Calculated properties

NaPa2UO8 in No. 22 by r2SCAN → average net Bader charge per Na atom 0.89 e, average net Bader charge per Pa atom 2.98 e, average net Bader charge per U atom 2.84 e, average net Bader charge per O atom -1.21 e
Pd8Zn2S in Immm by r2SCAN → average net Bader charge per Pd atom -0.10 e, average net Bader charge per Zn atom 0.55 e, average net Bader charge per S atom -0.33 e
spinel Lu2MnS4 by r2SCAN → average net Bader charge per Lu atom 2.00 e, average net Bader charge per Mn atom 1.29 e, average net Bader charge per S atom -1.32 e
NiCu in No. 12 by r2SCAN → average net Bader charge per Ni atom -0.04 e, average net Bader charge per Cu atom 0.04 e